{"compound": "CrIr5", "space_group": "Amm2", "method": "PBEsol", "density of states within about 0.4 eV of the Fermi level [states/eV per atom]": 0.895}
{"compound": "Hf2Ti2VN5", "space_group": "R-3m", "method": "r²SCAN+SOC", "density of states within about 0.4 eV of the Fermi level [states/eV per atom]": 0.483}
{"compound": "A15 Cr3Pt", "method": "vdW-DF2", "density of states within about 0.4 eV of the Fermi level [states/eV per atom]": 1.422}
{"compound": "LaN2", "space_group": "I4/mmm", "system": "substitutional C on the N site, with 2.5% carbon", "method": "PBEsol", "density of states within about 0.4 eV of the Fermi level [states/eV per atom]": 0.558}
{"compound": "CaScSb", "space_group": "P4/nmm", "system": "neutral Sb vacancy, 24 atoms per supercell", "method": "r²SCAN", "density of states within about 0.4 eV of the Fermi level [states/eV per atom]": 0.813}
{"compound": "NaTi5Se8", "space_group": "C2/m", "system": "neutral Se vacancy (site 4 of 4), 28 atoms per supercell", "method": "r²SCAN+SOC", "density of states within about 0.4 eV of the Fermi level [states/eV per atom]": 0.703}
{"compound": "TiPt4Se10", "space_group": "P-3m1", "system": "substitutional Ga on the Pt site (site 1 of 2), 1 of 12 replaced", "method": "rVV10", "density of states within about 0.4 eV of the Fermi level [states/eV per atom]": 0.319}
{"compound": "B1 ScS", "system": "substitutional Nb on the Sc site, 1 of 16 replaced", "method": "PBEsol", "density of states within about 0.4 eV of the Fermi level [states/eV per atom]": 0.557}
{"compound": "Y4SbBi3", "space_group": "P2/c", "method": "PBEsol", "density of states within about 0.4 eV of the Fermi level [states/eV per atom]": 0.164}
{"compound": "ZrCd", "space_group": "P4/nmm", "system": "neutral Cd vacancy, 36 atoms per supercell", "method": "HSE06", "density of states within about 0.4 eV of the Fermi level [states/eV per atom]": 0.591}
{"compound": "Sc4P3S", "space_group": "Cmmm", "method": "HSE06", "density of states within about 0.4 eV of the Fermi level [states/eV per atom]": 0.196, "shear modulus (Hill average) [GPa]": 75.41, "Young's modulus (Hill average) [GPa]": 182.9, "highest zone-centre vibration of the computed cell [cm⁻¹]": 355.3, "Poisson's ratio (Hill average)": 0.212, "longitudinal speed of sound in a polycrystal [km/s]": 7.740}
{"compound": "Nb2Ni7", "space_group": "C2/m", "method": "r²SCAN", "density of states within about 0.4 eV of the Fermi level [states/eV per atom]": 0.845}
{"compound": "WOF3", "system": "substitutional vanadium on the W site in a sheet, 1 of 4 replaced", "method": "HSE03", "density of states within about 0.4 eV of the Fermi level [states/eV per atom]": 0.122, "spin polarisation near the Fermi level [%]": 3.23, "net spin moment of the cell [μB]": 1, "largest spin moment on one atom [μB]": 1.476}
{"compound": "MgNi4Al8", "space_group": "C2/m", "method": "HSEsol", "density of states within about 0.4 eV of the Fermi level [states/eV per atom]": 0.253}
{"compound": "SrRhZnIn", "space_group": "R3m", "system": "neutral Rh-on-In antisite defect, 32 atoms per supercell", "method": "SOGGA11", "remark": "doubtful: the average over energy may be far from the value at the Fermi level itself, and can even change the other way", "density of states within about 0.4 eV of the Fermi level [states/eV per atom]": 0.602}
{"compound": "ZrNbGe2Sb2", "space_group": "P4mm", "system": "neutral Nb-on-Zr antisite defect, 24 atoms per supercell", "method": "r²SCAN", "density of states within about 0.4 eV of the Fermi level [states/eV per atom]": 0.288}